With DFT (r2SCAN), we obtain for Re substituting for Al (Re(Al)) in ordered In₀.₂₅Al₀.₇₅As (space group P-43m) (alloy with ordered site occupancies) a distance from the Re atom to its nearest neighbour, As (charge +2) of 2.42 Å, a displacement of the Re atom from the lattice site (charge +2) of 0.02 Å, a distance from the Re atom to its nearest neighbour, As (charge +1) of 2.43 Å, a displacement of the Re atom from the lattice site (charge +1) of 0.01 Å, a distance from the Re atom to its nearest neighbour, As (charge 0) of 2.43 Å and a displacement of the Re atom from the lattice site (charge 0) of 0.01 Å.